Simulation summary

When trigonal Mo2S3Te (space group P3m1, trigonal) (uniaxial strain ∥ [0001]: -1.5%) is calculated with PET-OMat-S+D3(BJ) (machine-learned potential), the strain-induced change in total energy is 0.764 meV/atom and the uniaxial stress (tension positive) is -0.844 GPa.